Computed values

Q: What does optB88-vdW//rev-vdW-DF2 give for the reaction Ru(Me-amd)2(CO)2* → Ru(Me-amd)(CO)2* + Me-amd* on Ru(0001) precovered with 13.2 Al per nm² (1.59 nm² cell, Me-amd: N,N'-dimethylacetamidinate) (remark: the same calculation in rev-vdW-DF2 missed its lab check on clean surfaces' barriers; the surface itself rearranges; the search may have missed a lower arrangement of the layer; DFT didn't follow the whole path)?
A: The saddle-point energy with respect to the gaseous reactant is -1.75 eV.

Task: estimate the rev-vdW-DF2 result for the reaction MoHCp(CO)3* → MoH(cyclo[CCHCHCHCH])(CO)3* + H* on Mo(110) precovered with 11.4 O per nm² (lateral cell area: 1.75 nm²) (remark: this method missed its lab check on clean surfaces' barriers; the layer has a lower arrangement that the search missed; the barrier may be far too high, as the path may not begin at the reactant's lowest pose).
Answer: saddle-point energy with respect to the gaseous reactant -0.54 eV